First-principles data

Ni2AgAl3 (P4/mmm) | r2SCAN | volume: 13.2 Å³/atom
Remeika phase La3Ru4Sn13 | r2SCAN | volume: 23.8 Å³/atom
Al2MgNi (Pnma) | r2SCAN | volume: 15.5 Å³/atom
Sc5TiZn4 (P4/mmm) | r2SCAN | volume: 19.1 Å³/atom
Sr3Pd4Sn2 (C2/m) | r2SCAN | volume: 25.0 Å³/atom
CeCs2HoSe4 (P-3m1) | r2SCAN+rVV10 | volume: 33.1 Å³/atom
C2Hf3S2Sc (P3m1) | r2SCAN | volume: 15.0 Å³/atom
O8TlV2Y (I-4m2) | r2SCAN | volume: 13.2 Å³/atom